- Co3ZnIn2 (P4/mmm): r²SCAN (remark: With all its spins parallel, the crystal lies 21 meV per spin above this order in r2SCAN, which is far less than in the model. So its spins don't follow the model, and none of these values can be relied on) TCW -991 K